First-principles data

double perovskite Ba2LuNbO6 was studied in DFT-r2SCAN, where its formation energy from the elements equals -3.41 eV atom⁻¹.

KCeSiS4 (P21/m) was studied in r²SCAN+rVV10, where its formation energy from the elements equals -1.66 eV atom⁻¹.

monoclinic La2N2S (#15) was studied in DFT-r2SCAN, where its formation energy from the elements equals -1.79 eV atom⁻¹.

Within DFT-r2SCAN, YCuZrS4 (Imma) is found to have a formation energy from the elements of -1.68 eV atom⁻¹.

orthorhombic YbRhIn2 (#63) was studied in DFT-r2SCAN, where its formation energy from the elements equals -0.67 eV atom⁻¹.

Within r²SCAN+U, rhombohedral NiSnO3 (#148) is found to have a formation energy from the elements of -1.62 eV atom⁻¹.

rhombohedral TiF (#166) was studied in r²SCAN+rVV10, where its formation energy from the elements equals -2.52 eV atom⁻¹.

Within DFT-r2SCAN, orthorhombic BaTeF6 (#43) is found to have a formation energy from the elements of -3.02 eV atom⁻¹.